| formula | symmetry | case | functional | remark | result | measured |
|---|---|---|---|---|---|---|
| monoclinic BaSrAl2Nb2O10 | C2 | - | r2SCAN | - | formation energy per atom -3.25 eV/atom | - |
| tetragonal Cs2MgMnCl6 | I4/mmm | substitutional Te on the Cl site (TeCl), 1 in 18 | HSE06 | doubtful: the run may have ended in a false, metastable or unconverged electronic or spin state | calculated largest spacing between adjacent energy levels near the Fermi level 2.316 eV; calculated occupied-unoccupied gap 0.000 eV; net spin magnetic moment per cell 16 Bohr magnetons | - |
| tetragonal Fe6CoSi | P4/mmm | neutral vacancy on the Co sublattice (VCo), 32-atom cell, from the pure elements | r2SCAN+rVV10 | doubtful: it includes the strain energy of another functional's geometry | ΔE_f 2.63 eV | - |
| corundum-type In2O3 | R-3c | Sr substituting for In, 1 in 16 | PBEsol | - | calculated largest spacing between adjacent energy levels near the Fermi level 1.159 eV; calculated occupied-unoccupied gap 0.000 eV | undoped In2O3 (corundum (α), R-3c): optical gap = 3.7 eV |
| orthorhombic TaMoSe4 | Pmma | 2D form, 4 layers | rVV10 | - | cleavage energy 0.49 J/m2 | - |
| orthorhombic ordered Cd0.5Zn0.5S | Pmn21 | (100) slab, 5.9 Å film | vdW-DF-C09 | - | ionization potential (IP) 6.15 eV | - |
| trigonal In3SeF7 | P3m1 | 2D form, 2 layers | HSE06+D3 | doubtful | electron affinity χ 4.09 eV | - |
| orthorhombic Sc2IrCoGa4 | Amm2 | - | PET-OMat-S (machine-learned potential) | without LO-TO splitting | highest Γ-point phonon frequency 237 cm-1 | - |
| SrZnC2N4 | P21/m | O substituting for N (site 2 of 3), 1 in 16 | Hartree-Fock | - | net spin magnetic moment per cell 1 Bohr magnetons; max. atomic spin moment m_s 0.261 Bohr magnetons | - |
| Lu3Pd4 | R-3 | Au substituting for Pd (site 2 of 3), 1 in 16 | BEEF-vdW | - | DOS within ~0.4 eV of E_F 0.512 states/eV per atom | - |
| orthorhombic LaPt3Au | Imm2 | - | HSE06 | doubtful: the cell and its end members may not have kept one structure | LaAu4–LaPt4 mixing energy (I4/mmm endmembers as reference) -8.619 meV/atom | - |
| monoclinic Mg2Hf2Pt4SbAs3 | C2 | - | r2SCAN | - | formation energy per atom -0.92 eV/atom | - |
| trigonal RbNiInCl6 | P312 | neutral interstitial Cl (Cl_i), 27-atom cell, from the pure elements | LDA | doubtful: it includes the strain energy of another functional's geometry | ΔE_f 0.25 eV | - |
| hexagonal Mg4Zn3 | P6/mmm | neutral vacancy on the Mg sublattice (VMg) (14-fold site), 42-atom cell, Zn-rich | HSE06 | doubtful: it includes the strain energy of another functional's geometry | ΔE_f 0.74 eV | - |
| tetragonal CuIn2PSe2 | I-4m2 | (100) slab, 8.2 Å film | LDA | - | ionization potential (IP) 4.92 eV | - |
| tetragonal BaGeP2 | I-42d | (110) slab, 5.1 Å film | HSE06 | - | ionization potential (IP) 4.54 eV | - |